Calculations on N replacing O (N_O) in a sheet of Sr2ZnO2I2 (substitution level 1/8) with HSEsol (remark: doubtful) yield a calculated largest gap near E_F of 1.737 eV, a M_tot per cell of 1 μB and a largest local magnetic moment (spin contribution) of 0.254 μB. With sX-LDA, we obtain for a neutral interstitial H atom (H_i) in K3NiO2 (space group #92) (24-atom host supercell) (remark: doubtful) a calculated largest gap near E_F of 1.297 eV. Calculations on Na replacing Al (Na_Al) in CaTi2O4-type MgAl2O4 (substitution level 1/12) with HISS yield a calculated largest gap near E_F of 5.942 eV, a calculated energy gap between occupied and unoccupied states of 1.962 eV, a M_tot per cell of 2 μB and a largest local magnetic moment (spin contribution) of 0.747 μB. With hybrid DFT (HSE06), we obtain for In replacing Pt (In_Pt) in K3PtH5 (space group #127) (substitution level 1/4) a calculated largest gap near E_F of 3.465 eV, a calculated energy gap between occupied and unoccupied states of 0.241 eV, a M_tot per cell of 1 μB and a largest local magnetic moment (spin contribution) of 0.024 μB. With DFT-PBEsol, we obtain for Ga6P5Sb (space group #8) a calculated largest gap near E_F of 0.429 eV and a calculated energy gap between occupied and unoccupied states of 0.429 eV. With HSE06+D3(BJ), we obtain for a neutral Ga-site vacancy (V_Ga) (site 3 of 8) in ordered GaSe0.375S0.625 (space group #1) (32-atom host supercell) a calculated largest gap near E_F of 1.799 eV and a calculated energy gap between occupied and unoccupied states of 0.000 eV. Calculations on Hf replacing Al (Hf_Al) in AlSb (substitution level 1/27) with DFT-PBEsol yield a calculated largest gap near E_F of 0.886 eV and a calculated energy gap between occupied and unoccupied states of 0.000 eV. In experiments on undoped AlSb (F-43m), the band gap is 1.58 eV (indirect). Calculations on a neutral Bi-on-Se antisite (next to 6 Ba) in Ba2Bi2Se5 (space group P-3m1) (36-atom cell) with HSE06+D3(BJ) yield a calculated largest gap near E_F of 0.524 eV, a calculated energy gap between occupied and unoccupied states of 0.000 eV and a M_tot per cell of 1 μB.